Calculated properties

With r²SCAN+U, we obtain for Fe5Cr(PO4)6 (#146) an electron occupation of the 2p subshell per oxygen atom of 5.1 and an oxygen 2p band centre (filled states only, valence band top at zero) of -3.55 eV.